DFT results

crystal, system, method, remark, result
5-atom Ag cluster on the bare GaAs(110) surface, "most stable configuration found, no reaction with the surface", PBEsol, the same calculation in r2SCAN+rVV10 missed its lab check; the flat form isn't level, "energy gain per atom on clustering of isolated adatoms (positive if clustering is favorable) 0.48 eV; adatom detachment energy (one atom, final state an isolated adatom) 0.33 eV; E_form per atom (vs. bulk metal) 0.73 eV; cohesive energy per atom of the adsorbed cluster, including its bonding to the surface, vs. free atoms (positive = bound) 2.36 eV; splitting energy into 3-atom + 2-atom adsorbed clusters 0.10 eV"
Ta(110)-supported Al3 cluster, "most stable configuration found, no reaction with the surface", PBEsol, the same calculation in r2SCAN+rVV10 missed its lab check, "energy gain per atom on clustering of isolated adatoms (positive if clustering is favorable) 0.28 eV; adatom detachment energy (one atom, final state an isolated adatom) 0.47 eV; E_form per atom (vs. bulk metal) -0.35 eV; cohesive energy per atom of the adsorbed cluster, including its bonding to the surface, vs. free atoms (positive = bound) 4.16 eV"
"molybdenum cluster containing 3 atoms on alpha-cristobalite SiO2(101), single silanol density 4.9 per nm²", "most stable configuration found, no reaction with the surface", PBEsol, the same calculation in r2SCAN+rVV10 missed its lab check; rests on an intact structure that is metastable against reacting with the surface; the flat form isn't level, "energy gain per atom on clustering of isolated adatoms (positive if clustering is favorable) 2.83 eV; E_form per atom (vs. bulk metal) 3.99 eV; cohesive energy per atom of the adsorbed cluster, including its bonding to the surface, vs. free atoms (positive = bound) 3.13 eV"
6-atom tungsten cluster supported on the bare (10-10) surface of wurtzite ZnO, "most stable configuration found, no reaction with the surface", r2SCAN+rVV10, "this method missed its lab check; a larger cell may hold a lower, longer shape; rests on an intact structure that is metastable against reacting with the surface", "energy gain per atom on clustering of isolated adatoms (positive if clustering is favorable) 2.88 eV; adatom detachment energy (one atom, final state an isolated adatom) 3.85 eV; E_form per atom (vs. bulk metal) 2.74 eV; cohesive energy per atom of the adsorbed cluster, including its bonding to the surface, vs. free atoms (positive = bound) 5.61 eV; splitting energy into 4-atom + 2-atom adsorbed clusters 4.20 eV; splitting energy into 3-atom + 3-atom adsorbed clusters 4.61 eV"
"Pt_3 on bare Ge(100)-p(2×2) featuring buckled surface dimers, no passivation", "most stable structure found, including reactions with the surface", r2SCAN+rVV10, "this method missed its lab check; an atom lies within the surface; it reacts with the surface, and a lower structure may well be missing", "energy gain per atom on clustering of isolated adatoms (positive if clustering is favorable) 0.85 eV; E_form per atom (vs. bulk metal) 0.11 eV; cohesive energy per atom of the adsorbed cluster, including its bonding to the surface, vs. free atoms (positive = bound) 6.00 eV"
Ti_4/graphene, "most stable configuration found, no reaction with the surface", PBEsol, the same calculation in r2SCAN+rVV10 missed its lab check, "energy gain per atom on clustering of isolated adatoms (positive if clustering is favorable) 1.64 eV; adatom detachment energy (one atom, final state an isolated adatom) 2.04 eV; E_form per atom (vs. bulk metal) 2.09 eV; cohesive energy per atom of the adsorbed cluster, including its bonding to the surface, vs. free atoms (positive = bound) 3.74 eV; splitting energy into 2-atom + 2-atom adsorbed clusters 2.38 eV"
Cu(111)-supported In2 cluster, "most stable configuration found, no reaction with the surface", RPBE, the same calculation in r2SCAN+rVV10 missed its lab check, "energy gain per atom on clustering of isolated adatoms (positive if clustering is favorable) -0.03 eV; adatom detachment energy (one atom, final state an isolated adatom) -0.06 eV; cohesive energy per atom of the adsorbed cluster, including its bonding to the surface, vs. free atoms (positive = bound) 2.14 eV"
Ni2 cluster adsorbed on clean alpha-Al2O3(0001), "most stable configuration found, no reaction with the surface", HSE06+D3(BJ)//r2SCAN+rVV10, the same calculation in r2SCAN+rVV10 missed its lab check; the flat form isn't level, "energy gain per atom on clustering of isolated adatoms (positive if clustering is favorable) 0.55 eV; adatom detachment energy (one atom, final state an isolated adatom) 1.10 eV; cohesive energy per atom of the adsorbed cluster, including its bonding to the surface, vs. free atoms (positive = bound) 2.30 eV"
Al(111)-supported Co5 cluster, "most stable configuration found, no reaction with the surface", RPBE, the same calculation in r2SCAN+rVV10 missed its lab check; rests on an intact structure that is metastable against reacting with the surface, "energy gain per atom on clustering of isolated adatoms (positive if clustering is favorable) 0.50 eV; E_form per atom (vs. bulk metal) 0.73 eV; cohesive energy per atom of the adsorbed cluster, including its bonding to the surface, vs. free atoms (positive = bound) 3.62 eV; splitting energy into 3-atom + 2-atom adsorbed clusters 0.72 eV"
a 4-atom Sn cluster on Mo(110), "lowest form found, unreacted with the surface", RPBE, the same calculation in r2SCAN+rVV10 missed its lab check, "energy gain per atom on clustering of isolated adatoms (positive if clustering is favorable) 0.09 eV; adatom detachment energy (one atom, final state an isolated adatom) 0.11 eV; cohesive energy per atom of the adsorbed cluster, including its bonding to the surface, vs. free atoms (positive = bound) 3.96 eV; splitting energy into 2-atom + 2-atom adsorbed clusters 0.07 eV"
molybdenum cluster (n = 6) on a bare WC(0001) substrate with an tungsten-terminated surface, "most stable configuration found, no reaction with the surface", PBEsol, "the same calculation in r2SCAN+rVV10 missed its lab check; a larger cell may hold a lower, longer shape", "energy gain per atom on clustering of isolated adatoms (positive if clustering is favorable) 0.58 eV; adatom detachment energy (one atom, final state an isolated adatom) 0.80 eV; E_form per atom (vs. bulk metal) 0.93 eV; cohesive energy per atom of the adsorbed cluster, including its bonding to the surface, vs. free atoms (positive = bound) 6.19 eV; splitting energy into 4-atom + 2-atom adsorbed clusters 0.97 eV; splitting energy into 3-atom + 3-atom adsorbed clusters 1.36 eV"
"Mo_3 on W(110)-(2×1)-O (0.5 ML, threefold hollow sites)", "most stable structure found, including reactions with the surface", PBEsol, "the same calculation in r2SCAN+rVV10 missed its lab check; it reacts with the surface, and a lower structure may well be missing", "energy gain per atom on clustering of isolated adatoms (positive if clustering is favorable) 1.53 eV; E_form per atom (vs. bulk metal) 0.86 eV; cohesive energy per atom of the adsorbed cluster, including its bonding to the surface, vs. free atoms (positive = bound) 6.25 eV"
"3-atom Cu cluster on TiN(111), with a full layer of O in the places of the next N, and H on one O in three", "most stable configuration found, no reaction with the surface", RPBE, the same calculation in r2SCAN+rVV10 missed its lab check; the intact adatom is only metastable; an idealized termination, "energy gain per atom on clustering of isolated adatoms (positive if clustering is favorable) 1.23 eV; adatom detachment energy (one atom, final state an isolated adatom) 1.71 eV"
Ru_4 cluster on monolayer MoS2, "most stable configuration found, no reaction with the surface", r2SCAN+rVV10, this method missed its lab check, "energy gain per atom on clustering of isolated adatoms (positive if clustering is favorable) 1.10 eV; adatom detachment energy (one atom, final state an isolated adatom) 1.90 eV; E_form per atom (vs. bulk metal) 2.73 eV; cohesive energy per atom of the adsorbed cluster, including its bonding to the surface, vs. free atoms (positive = bound) 3.94 eV"
a 2-atom Nb cluster on monolayer WSe2, "lowest form found, unreacted with the surface", HSE06+D3(BJ)//r2SCAN+rVV10, the same calculation in r2SCAN+rVV10 missed its lab check, "energy gain per atom on clustering of isolated adatoms (positive if clustering is favorable) 0.93 eV; adatom detachment energy (one atom, final state an isolated adatom) 1.86 eV; cohesive energy per atom of the adsorbed cluster, including its bonding to the surface, vs. free atoms (positive = bound) 2.87 eV"
adsorbed silver cluster of 5 atoms on clean monoclinic HfO2(-111), "most stable configuration found, no reaction with the surface", r2SCAN+rVV10, this method missed its lab check, "energy gain per atom on clustering of isolated adatoms (positive if clustering is favorable) 1.01 eV; adatom detachment energy (one atom, final state an isolated adatom) 1.05 eV; E_form per atom (vs. bulk metal) 1.18 eV; cohesive energy per atom of the adsorbed cluster, including its bonding to the surface, vs. free atoms (positive = bound) 1.99 eV; splitting energy into 3-atom + 2-atom adsorbed clusters 0.91 eV"
"a 2-atom Ru cluster on Si(100)-(2×1), with one H on each dimer atom", "lowest form found, including any reaction with the surface", HSE06+D3(BJ)//r2SCAN+rVV10, "the same calculation in r2SCAN+rVV10 missed its lab check; an atom lies within the surface; it reacts with the surface, and a lower structure may well be missing", "energy gain per atom on clustering of isolated adatoms (positive if clustering is favorable) 0.22 eV; cohesive energy per atom of the adsorbed cluster, including its bonding to the surface, vs. free atoms (positive = bound) 4.38 eV"
a 6-atom Pd cluster on bare AlN(10-10), "lowest form found, unreacted with the surface", HSE06+D3(BJ)//r2SCAN+rVV10, "the same calculation in r2SCAN+rVV10 missed its lab check; a larger cell may hold a lower, longer shape", "energy gain per atom on clustering of isolated adatoms (positive if clustering is favorable) 0.35 eV; cohesive energy per atom of the adsorbed cluster, including its bonding to the surface, vs. free atoms (positive = bound) 3.08 eV; splitting energy into 4-atom + 2-atom adsorbed clusters 0.80 eV"
4-atom Ir cluster on the bare TaC(100) surface, "most stable configuration found, no reaction with the surface", r2SCAN+rVV10, this method missed its lab check, "energy gain per atom on clustering of isolated adatoms (positive if clustering is favorable) 0.78 eV; adatom detachment energy (one atom, final state an isolated adatom) 0.94 eV; E_form per atom (vs. bulk metal) 1.12 eV; cohesive energy per atom of the adsorbed cluster, including its bonding to the surface, vs. free atoms (positive = bound) 6.46 eV; splitting energy into 2-atom + 2-atom adsorbed clusters 0.95 eV"
6-atom molybdenum cluster supported on monolayer PtSe2 in the 1T phase, "most stable configuration found, no reaction with the surface", HSE06+D3(BJ)//r2SCAN+rVV10, "the same calculation in r2SCAN+rVV10 missed its lab check; a larger cell may hold a lower, longer shape; rests on an intact structure that is metastable against reacting with the surface; the program warned about an electronic state", energy gain per atom on clustering of isolated adatoms (positive if clustering is favorable) 1.72 eV
W_3 cluster on clean Si-Co-Si-trilayer-terminated CoSi2(111), "most stable configuration found, no reaction with the surface", RPBE, the same calculation in r2SCAN+rVV10 missed its lab check; rests on an intact structure that is metastable against reacting with the surface, "energy gain per atom on clustering of isolated adatoms (positive if clustering is favorable) -0.73 eV; E_form per atom (vs. bulk metal) 1.52 eV; cohesive energy per atom of the adsorbed cluster, including its bonding to the surface, vs. free atoms (positive = bound) 6.14 eV"
Au_6 on clean Ta-terminated θ-TaN(0001), "most stable configuration found, no reaction with the surface", PBEsol, "the same calculation in r2SCAN+rVV10 missed its lab check; a larger cell may hold a lower, longer shape", "energy gain per atom on clustering of isolated adatoms (positive if clustering is favorable) 0.00 eV; adatom detachment energy (one atom, final state an isolated adatom) 0.01 eV; E_form per atom (vs. bulk metal) -0.87 eV; cohesive energy per atom of the adsorbed cluster, including its bonding to the surface, vs. free atoms (positive = bound) 4.61 eV; splitting energy into 4-atom + 2-atom adsorbed clusters 0.06 eV; splitting energy into 3-atom + 3-atom adsorbed clusters 0.02 eV"
4-atom Al cluster on the bare ZrN(100) surface, "most stable configuration found, no reaction with the surface", PBEsol, the same calculation in r2SCAN+rVV10 missed its lab check, "energy gain per atom on clustering of isolated adatoms (positive if clustering is favorable) 0.38 eV; adatom detachment energy (one atom, final state an isolated adatom) 0.70 eV; E_form per atom (vs. bulk metal) 0.06 eV; cohesive energy per atom of the adsorbed cluster, including its bonding to the surface, vs. free atoms (positive = bound) 3.75 eV; splitting energy into 2-atom + 2-atom adsorbed clusters 0.43 eV"
"a 3-atom Cu cluster on bare tetragonal W2N(001), of the β-Mo2N type", "lowest form found, unreacted with the surface", r2SCAN+rVV10, "this method missed its lab check; the program warned about an electronic state; the slab's magnetism may be an artefact; the surface is metastable, as it has a lower form", "energy gain per atom on clustering of isolated adatoms (positive if clustering is favorable) -0.01 eV; adatom detachment energy (one atom, final state an isolated adatom) 0.52 eV"
3-atom Rh cluster on the bare InP(110) surface, "most stable structure found, including reactions with the surface", rev-vdW-DF2, "the same calculation in r2SCAN+rVV10 missed its lab check; an atom lies within the surface; it reacts with the surface, and a lower structure may well be missing", "energy gain per atom on clustering of isolated adatoms (positive if clustering is favorable) 1.09 eV; E_form per atom (vs. bulk metal) 0.35 eV; cohesive energy per atom of the adsorbed cluster, including its bonding to the surface, vs. free atoms (positive = bound) 5.76 eV"
6-atom molybdenum cluster supported on monolayer SnS2 in the 1T phase, "most stable configuration found, no reaction with the surface", rev-vdW-DF2, the same calculation in r2SCAN+rVV10 missed its lab check; rests on an intact structure that is metastable against reacting with the surface; the program warned about an electronic state; a cluster reacted with the surface in this method; the flat form isn't level, "energy gain per atom on clustering of isolated adatoms (positive if clustering is favorable) 0.18 eV; E_form per atom (vs. bulk metal) 1.69 eV; cohesive energy per atom of the adsorbed cluster, including its bonding to the surface, vs. free atoms (positive = bound) 5.07 eV; splitting energy into 3-atom + 3-atom adsorbed clusters 2.80 eV"
"Ag_4 on Ru(0001)-(2×2)-O (0.25 ML, hcp sites)", "most stable configuration found, no reaction with the surface", r2SCAN+rVV10, this method missed its lab check; the slab's magnetism may be an artefact, "energy gain per atom on clustering of isolated adatoms (positive if clustering is favorable) 0.17 eV; adatom detachment energy (one atom, final state an isolated adatom) 0.09 eV; E_form per atom (vs. bulk metal) 0.42 eV; cohesive energy per atom of the adsorbed cluster, including its bonding to the surface, vs. free atoms (positive = bound) 2.75 eV; splitting energy into 2-atom + 2-atom adsorbed clusters 0.34 eV"
adsorbed Mo3 cluster on fully H-capped 4H-SiC(0001) (one Si–H bond per top-layer Si), "most stable structure found, including reactions with the surface", r2SCAN+rVV10, "this method missed its lab check; it reacts with the surface, and a lower structure may well be missing", "energy gain per atom on clustering of isolated adatoms (positive if clustering is favorable) 1.91 eV; E_form per atom (vs. bulk metal) 2.79 eV; cohesive energy per atom of the adsorbed cluster, including its bonding to the surface, vs. free atoms (positive = bound) 3.20 eV"
5-atom Ir cluster on the bare TiC(100) surface, "most stable configuration found, no reaction with the surface", RPBE, "the same calculation in r2SCAN+rVV10 missed its lab check; a larger cell may hold a lower, longer shape; rests on an intact structure that is metastable against reacting with the surface", "energy gain per atom on clustering of isolated adatoms (positive if clustering is favorable) 0.91 eV; adatom detachment energy (one atom, final state an isolated adatom) 1.23 eV; E_form per atom (vs. bulk metal) 1.24 eV; cohesive energy per atom of the adsorbed cluster, including its bonding to the surface, vs. free atoms (positive = bound) 5.29 eV"
3-atom In cluster on the bare MgO(100) surface, "most stable configuration found, no reaction with the surface", rev-vdW-DF2, the same calculation in r2SCAN+rVV10 missed its lab check, "energy gain per atom on clustering of isolated adatoms (positive if clustering is favorable) 0.75 eV; adatom detachment energy (one atom, final state an isolated adatom) 1.07 eV; cohesive energy per atom of the adsorbed cluster, including its bonding to the surface, vs. free atoms (positive = bound) 1.46 eV"
Mo3 cluster adsorbed on clean alpha-MoO3(010), "most stable configuration found, no reaction with the surface", rev-vdW-DF2, the same calculation in r2SCAN+rVV10 missed its lab check, "energy gain per atom on clustering of isolated adatoms (positive if clustering is favorable) 0.38 eV; E_form per atom (vs. bulk metal) 0.95 eV; cohesive energy per atom of the adsorbed cluster, including its bonding to the surface, vs. free atoms (positive = bound) 5.81 eV"
5-atom W cluster on the β-Si3N4(10-10) surface terminated by 4.5 NH2 and 4.5 NH per nm², "most stable configuration found, no reaction with the surface", PBEsol, the same calculation in r2SCAN+rVV10 missed its lab check; may include a change of the surface itself; rests on an intact structure that is metastable against reacting with the surface, "energy gain per atom on clustering of isolated adatoms (positive if clustering is favorable) 4.67 eV; adatom detachment energy (one atom, final state an isolated adatom) 6.54 eV"